Calculated properties

Q: What does r2SCAN+rVV10 give for R-3m Ti5Al2C3(0001) on Pm-3m SrTiO3(100) (remark: this method failed a lab check: work of separation)?
A: The work of separation is 3.21 J/m².

Task: estimate the r2SCAN+rVV10 result for cubic Ge (111) with a hexagonal NiAs (10-10) overlayer (remark: this method failed a lab check: work of separation).
Answer: work of separation 1.51 J/m²

Q: What does r2SCAN+rVV10 give for cubic MnS (100) with a β-Mg2V2O7 (001) overlayer?
A: The work of separation is 0.48 J/m², the shortest distance across is 2.08 Å and the interface dipole is -0.13 eV.

Q: What does r2SCAN+rVV10 give for the TaSe2 homobilayer (remark: this method failed a lab check: work of separation)?
A: The work of separation is 0.358 J/m².

Task: estimate the r2SCAN+rVV10 result for rhombohedral Ca2Pt3O8 (0001) with an orthorhombic PtSi (100) overlayer (remark: this method failed a lab check: work of separation).
Answer: work of separation 2.41 J/m²

Task: estimate the r2SCAN+rVV10 result for tetragonal BaHI (001) with a tetragonal ZrO2 (001) overlayer.
Answer: work of separation 0.20 J/m², shortest distance across 3.18 Å and interface dipole 0.03 eV

Q: What does r2SCAN+rVV10 give for the Ag (001)/LaB6 (111) interface?
A: The work of separation is 1.40 J/m², the work of adhesion (at most twice the metal's surface energy) is 1.40 J/m², the contact angle is 85 degrees and the spacing is 2.00 Å.

Q: What does r2SCAN+rVV10 give for tetragonal PbTiO3 (100) with an orthorhombic Cs2Se3 (010) overlayer?
A: The work of separation is 0.68 J/m², the shortest distance across is 2.79 Å and the interface dipole is -1.95 eV.

Q: What does r2SCAN+rVV10 give for scheelite-type SrZnF4 (001) with an orthorhombic Bi2TeO6 (010) overlayer?
A: The work of separation is 1.72 J/m², the shortest distance across is 2.03 Å and the interface dipole is -0.11 eV.

Q: What does r2SCAN+rVV10 give for tetragonal CdGeAs2 (110) with a cubic LaSn3 (110) overlayer (remark: this method failed a lab check: work of separation)?
A: The work of separation is 1.11 J/m².

Q: What does r2SCAN+rVV10 give for orthorhombic NdRhO3 (100) with a cubic PtSn2 (110) overlayer (remark: this method failed a lab check: work of separation)?
A: The work of separation is 1.30 J/m².

Q: What does r2SCAN+rVV10 give for the Ti (0001)/Ti-terminated Ti3SiC2 (0001) interface (remark: this method failed its lab check)?
A: The work of separation is 4.11 J/m² and the work of adhesion (at most twice the metal's surface energy) is 4.11 J/m².